Simulation summary

Crystal & Symmetry & Method & Density [g/cm³] & Energy above competing phases [meV/atom] & Cohesive energy [eV/atom] & States at Fermi level [per eV per atom] \\
\hline
barium palladium tin arsenide BaPd$_{2}$SnAs & I4/mmm, tetragonal & DFT-r2SCAN & 8.00 & 25 & 4.09 & 0.36 \\